Calculated properties

| compound | space group | lab value | method | calculated E_gap [eV] |
|---|---|---|---|---|
| AcBiOTe2 | P4/nmm | - | HSE06 | 0.85 |
| wurtzite-stannite Cu₂HgSiS₄ | - | - | HSE06 | 1.69 |
| MoAl15Bi8As8 | C2 | - | HSE06 | 0.58 |
| HgCdSn2Sb4 | I-4 | - | r2SCAN+rVV10 | 0.00 |
| Sr₂Zn₃O₅ | Immm | - | HSE06 | 2.00 |
| Nb₅AlC₂ | Immm | - | r2SCAN | 0.00 |
| CaAu₆ | C2/c | - | r2SCAN | 0.00 |
| Cu₂GeTeS₂ | Cmc2₁ | - | HSE06 | 1.06 |
| chalcopyrite cadmium tin arsenide | - | band gap 0.26 eV (chalcopyrite, 298 K) | HSE06 | 0.21 |
| BaInBi | P3m1 | - | r2SCANh | 0.81 |
| Sr3MgTe4 | P4/mmm | - | G0W0 with spin-orbit coupling | 2.58 |
| K₂WSe₄ (potassium tetraselenotungstate) | Pnma | - | DD-r2SCANH with spin-orbit coupling | 2.36 |
| CuZn2AlSe4 | I-42m | - | HSE06 | 2.25 |
| Ag₁₆Mg₈Ga₇AlF₅₆ | C2/m | - | HSE06 | 3.83 |
| Be2PbSiP4 | I-4 | - | r2SCAN | 0.21 |
| AgGaSnTe₄ | I4̄ | - | HSE06 | 1.22 |